First-principles data

With HSE12, we obtain for Cu4Ge2TeSSe4 (space group Cm) (-3% biaxial strain in the (010) plane, other dimensions held) a calculated band gap of 1.3 eV.

With HSE06, we obtain for In3AsS3 (space group Cm) (-2.25% biaxial strain in the (010) plane, other dimensions held) a calculated band gap of 1.4 eV.